Simulation summary

SbBNAs (#160)
functional: LDA
ΔHf: -0.1 eV/atom

Li2HN (#160)
functional: PET-MAD-S 1.6 (machine-learned potential)
ΔHf: -0.5 eV/atom
observed: Li2HN (cubic): formation enthalpy -221 kJ/mol (298 K)

GaBN2 (P-62m)
functional: LDA
remark: doubtful: it includes the strain energy of another functional's geometry
ΔHf: -0.8 eV/atom

HfZr3Si8 (#21)
functional: vdW-DF-cx
remark: doubtful: it includes the strain energy of another functional's geometry
ΔHf: -0.6 eV/atom

Ga4Se3S (#156)
functional: LDA
remark: doubtful: it includes the strain energy of another functional's geometry
ΔHf: -0.6 eV/atom

GeCdZn4O6 (#146)
functional: WC
ΔHf: -1.5 eV/atom

Mg2Zn2TeSe3 (Fmm2)
functional: PBE
ΔHf: -0.9 eV/atom

ZrCo6Ge3Si3 (#187)
functional: MACE-MPA-0 (machine-learned potential)
ΔHf: -0.5 eV/atom

BaSrZr2O6 (P4/mmm)
functional: PBE
ΔHf: -3.3 eV/atom

Ga2AsSb (#160)
functional: PET-MAD-S 1.6 (machine-learned potential)
ΔHf: -0.3 eV/atom

AuSbSSe (#160)
functional: PBE+D3(BJ)
ΔHf: 0.1 eV/atom

Y2Mg3Ag5 (#38)
functional: SCAN
remark: doubtful: it includes the strain energy of another functional's geometry
ΔHf: -0.1 eV/atom

WReSe4 (#187)
functional: LDA
remark: doubtful: it includes the strain energy of another functional's geometry
ΔHf: -0.4 eV/atom

La2LuAlO6 (#12)
functional: r2SCAN
ΔHf: -3.7 eV/atom

SiC (#166)
functional: vdW-DF-C09
ΔHf: 0.5 eV/atom
observed: SiC (phase not stated): formation enthalpy -66.2 kJ/mol (298 K)

Sc3In2Ga3 (#187)
functional: PW91
ΔHf: -0.3 eV/atom

MgZnSi2O6 (#8)
functional: PBE
ΔHf: -2.5 eV/atom

MgZn4O5 (#160)
functional: PBE
ΔHf: -1.7 eV/atom

W2CoCu (#123)
functional: PBEsol
ΔHf: 0.4 eV/atom

W3GeV5 (#42)
functional: r2SCAN
remark: doubtful: it includes the strain energy of another functional's geometry
ΔHf: 0.0 eV/atom

Hf5NbN6 (#164)
functional: MACE-MPA-0 (machine-learned potential)
ΔHf: -1.7 eV/atom

InB3N4 (#44)
functional: LDA
ΔHf: -0.3 eV/atom

LiTaRu2 (#225)
functional: PBE
ΔHf: -0.2 eV/atom

Au4NF (#215)
functional: PBEsol
remark: doubtful
ΔHf: 0.5 eV/atom

AgInCl4 (C2/m)
functional: PET-OMAD-S+D3(BJ) (machine-learned potential)
ΔHf: -0.9 eV/atom

RuCoCuAl (#216)
functional: PBE
ΔHf: -0.1 eV/atom

Fe2Ag3Cu2Ga (#47)
functional: PET-OMat-S (machine-learned potential)
ΔHf: 0.2 eV/atom

Li2WO3 (#15)
functional: r2SCAN
remark: doubtful: it includes the strain energy of another functional's geometry
ΔHf: -2.1 eV/atom

PdCo3 (R-3m)
functional: AM05
remark: doubtful: it includes the strain energy of another functional's geometry
ΔHf: 0.1 eV/atom

In2AlP3 (#156)
functional: PET-MAD-S 1.6 (machine-learned potential)
ΔHf: -0.5 eV/atom

ScGeSbTe4 (I-4m2)
functional: PET-OMat-S (machine-learned potential)
ΔHf: -0.4 eV/atom

Al3B5N8 (#38)
functional: r2SCAN+rVV10
ΔHf: -1.1 eV/atom